First-principles data

compound; case; method; result
one Au atom on free-standing single-layer h-BN with one missing B atom, under 2% biaxial tensile strain; as adsorbed, periodic sheet model with 71 atoms; HSE06+rVV10 on r2SCAN+rVV10 geometries; "absolute HOMO level on the vacuum scale, atom side -6.11 eV; lowest unoccupied molecular orbital (LUMO) energy with respect to the vacuum on the atom's side of the sheet -3.64 eV"
single Zn atom on S-deficient freestanding monolayer 1H-MoS2, one S atom removed from the top surface; where the adatom comes to rest from above, 2D periodic sheet model with 80 atoms; HSE06+rVV10 on r2SCAN+rVV10 geometries; "absolute HOMO level on the vacuum scale, atom side -5.91 eV; lowest unoccupied molecular orbital (LUMO) energy with respect to the vacuum on the atom's side of the sheet -4.51 eV"
single Sn atom on freestanding 1H-MoS2 monolayer with an S divacancy formed by removing the top and bottom S atoms of one column; as adsorbed, periodic sheet model with 79 atoms; HSE06+rVV10 on r2SCAN+rVV10 geometries; "absolute HOMO level on the vacuum scale, atom side -5.79 eV; lowest unoccupied molecular orbital (LUMO) energy with respect to the vacuum on the atom's side of the sheet -4.75 eV"
one Ti atom on suspended single-layer 1H-MoSe2 with a vacancy cluster of one Mo plus its six nearest-neighbour Se atoms; as adsorbed, periodic sheet model with 74 atoms; r2SCAN+rVV10; "absolute HOMO level on the vacuum scale, atom side -5.44 eV; lowest unoccupied molecular orbital (LUMO) energy with respect to the vacuum on the atom's side of the sheet -5.23 eV"
lone silver atom on a free-standing one-layer 1H-WS2 membrane with a top-side S vacancy dimer; where the adatom comes to rest from above, 2D periodic sheet model with 79 atoms; HSE06+rVV10 on r2SCAN+rVV10 geometries; "absolute HOMO level on the vacuum scale, atom side -5.04 eV; lowest unoccupied molecular orbital (LUMO) energy with respect to the vacuum on the atom's side of the sheet -4.30 eV"
free-standing monolayer 1H-WS2 with a vacancy of one W and all its six S neighbours; periodic boundary conditions, 74-atom sheet; HSE06+rVV10 on r2SCAN+rVV10 geometries; "E_HOMO − E_vac -5.90 eV; LUMO energy relative to the vacuum level -5.00 eV"
lone gallium (Ga) atom on free-standing monolayer h-BN with a six-atom vacancy cluster forming one ring; as adsorbed, periodic sheet model with 66 atoms; r2SCAN+rVV10; "absolute HOMO level on the vacuum scale, atom side -5.12 eV; lowest unoccupied molecular orbital (LUMO) energy with respect to the vacuum on the atom's side of the sheet -4.10 eV"
free-standing monolayer 1H-MoSe2 with one Se vacancy in the upper face; periodic boundary conditions, 80-atom sheet; r2SCAN+rVV10; "highest filled level relative to the vacuum (upper face) -5.60 eV; lowest empty level relative to the vacuum (upper face) -4.42 eV"